{"formula": "rhombohedral Ca2MnBr6", "sg": "#148", "xc": "rev-vdW-DF2", "theoretical band gap [eV]": 2.1}
{"formula": "tetragonal Ta2CoSi2", "sg": "#127", "xc": "optB88-vdW", "mean atomic volume [Å^3/atom]": 14}
{"formula": "tetragonal LiLa2AuO2S2", "sg": "#115", "xc": "PBEsol", "second-order elastic constant C13 [GPa]": 57.15, "second-order elastic constant C33 [GPa]": 103.3, "second-order elastic constant C44 [GPa]": 29.06, "Poisson's ratio (Voigt–Reuss–Hill average)": 0.304, "vL (polycrystal) [km/s]": 4.370, "S-wave velocity of the polycrystalline material [km/s]": 2.317}
{"formula": "wurtzite-derived Mg2PN3", "case": "+1.5% uniaxial strain along [001], other dimensions held", "xc": "r2SCAN", "optical transition energy (median) [eV]": 9.813, "strain-induced change in total energy [meV per atom]": 1.365, "uniaxial stress σ (positive in tension) [GPa]": 3.098}
{"formula": "cubic U3ReO12", "sg": "#229", "case": "+2.25% biaxial strain in the (110) plane", "xc": "TM", "remark": "doubtful", "theoretical band gap [eV]": 0.0}
{"formula": "orthorhombic MgAg2SnTe4", "sg": "#40", "xc": "r2SCAN", "mean atomic volume [Å^3/atom]": 34}
{"formula": "cubic Sr2UZnO6", "sg": "#225", "xc": "HSE06", "theoretical band gap [eV]": 3.7}
{"formula": "rhombohedral Ti3Ag3Pt2", "sg": "#166", "xc": "LAK", "N(E) within ~0.2 eV of EF [states/eV per atom]": 0.983}
{"formula": "rhombohedral Mg2RhAl3", "sg": "#166", "case": "at 15 GPa", "xc": "WC", "N(E) within ~0.2 eV of EF [states/eV per atom]": 0.302}
{"formula": "La3YLu2O9", "sg": "P3m1", "xc": "HSE06", "theoretical band gap [eV]": 5.4}
{"formula": "Zn2In2GaGe", "sg": "P1", "xc": "r2SCAN", "maximum first-shell Ga–neighbour separation r_max [Å]": 2.746}
{"formula": "trigonal BAlAs2", "sg": "#156", "xc": "r²SCAN0+SOC", "theoretical smallest direct gap [eV]": 1.433}
{"formula": "Pb2SnZnS4", "sg": "Pm", "xc": "r2SCAN", "mean atomic volume [Å^3/atom]": 28}
{"formula": "langasite-type Sr3Fe3Si2SbO14", "case": "spins up-up-down", "xc": "PBEsol", "mean nearest-neighbour (NN) spacing [Å]": 1.852}
{"formula": "cubic CrNi3S4", "sg": "#215", "xc": "PET-OMat-S (machine-learned potential)", "remark": "without LO-TO splitting", "maximum zone-center phonon frequency (no LO-TO splitting) [cm⁻¹]": 456}
{"formula": "Cd2Mg3Se5", "sg": "I-4m2", "xc": "PET-OMat-S+D3(BJ) (machine-learned potential)", "formation energy from the elements [eV per atom]": -1.0}
{"formula": "orthorhombic Cs3NbO2S2", "sg": "#44", "case": "on the lattice of Cs3VO2S2", "xc": "PBEsol", "mean nearest-neighbour (NN) spacing [Å]": 2.408, "mean distance d_avg of the 2 nearest atoms from the Nb site [Å]": 1.786}
{"formula": "cubic CrMn2Pd", "sg": "#225", "xc": "vdW-DF-C09", "remark": "doubtful: it includes the strain energy of another functional's geometry", "formation energy from the elements [eV per atom]": 0.1}
{"formula": "tetragonal Zr2RuGe2", "sg": "#127", "case": "+1% uniaxial strain along [110]", "xc": "PBEsol", "mean atomic volume [Å^3/atom]": 17}
{"formula": "tetragonal Sr3Sc2O6", "sg": "#139", "xc": "WC", "electron effective mass [m_0]": 1.32}
{"formula": "rhombohedral In2Ga2Al3As7", "sg": "#160", "xc": "HSE06", "theoretical smallest direct gap [eV]": 1.009, "optical transition energy (median) [eV]": 4.735}
{"formula": "rhombohedral Al2PbZrO6", "sg": "#146", "case": "R3 order with 100% unlike pairs", "xc": "PBEsol", "theoretical band gap [eV]": 3.1}
{"formula": "chalcopyrite CuGaS2", "case": "+1.5% uniaxial strain along [100]", "xc": "GW (G0W0@r²SCAN)", "theoretical band gap [eV]": 1.6, "expt.": "unstrained CuGaS2 (chalcopyrite, I-42d): band gap = 2.4 eV (300 K)"}
{"formula": "Sr4Te3S", "sg": "Pm-3m", "case": "+2% uniaxial strain along [001], other dimensions held", "xc": "LDA", "strain-induced change in total energy [meV per atom]": 3.442, "uniaxial stress σ (positive in tension) [GPa]": 1.827}
{"formula": "monoclinic Ti4Zr4CN", "sg": "#12", "xc": "HSE12s", "theoretical band gap [eV]": 0.0}
{"formula": "monoclinic NbWS4", "sg": "#10", "xc": "GFN1-xTB (tight binding)", "N(E) within ~0.2 eV of EF [states/eV per atom]": 0.634}
{"formula": "monoclinic BaO4", "sg": "#15", "xc": "r2SCAN", "mean atomic volume [Å^3/atom]": 14}
{"formula": "orthorhombic CF4", "sg": "#36", "xc": "optB88-vdW", "electron effective mass [m_0]": 1.73}
{"formula": "SnPt2Se6", "sg": "C2/m", "xc": "r²SCAN+D3(BJ)", "mean atomic volume [Å^3/atom]": 23}
{"formula": "rhombohedral CoCr2TiSe6", "sg": "#146", "xc": "r2SCAN", "formation energy from the elements [eV per atom]": -0.8}
{"formula": "MoNiAg2Al6", "sg": "Amm2", "xc": "vdW-DF-cx", "N(E) within ~0.2 eV of EF [states/eV per atom]": 0.336}
{"formula": "orthorhombic V5Ge", "sg": "#65", "case": "+0.75% biaxial strain in the (100) plane", "xc": "r2SCAN", "maximum first-shell V–neighbour separation r_max [Å]": 3.170, "εzz (z normal to the (100) plane) [%]": -0.845}